First-principles data

crystal & space group & theory & result \\
\hline
Ba1 Ca2 Cu2 Ge2 & R-3m & DFT (r2SCAN) & Ba 5d contribution to N(EF) in states per eV per Ba atom 0.29; Ca 3d contribution to N(EF) in states per eV per Ca atom 0.28; Cu 3d contribution to N(EF) in states per eV per Cu atom 0.064; Ge 4s contribution to N(EF) in states per eV per Ge atom 0.003; Ge 4p contribution to N(EF) in states per eV per Ge atom 0.20 \\
RhPt2Al4 & R-3m & DFT (r2SCAN) & average Bader volume of Rh 19.7 Å^3; average Bader volume of Pt 31.6 Å^3; average Bader volume of Al 5.7 Å^3 \\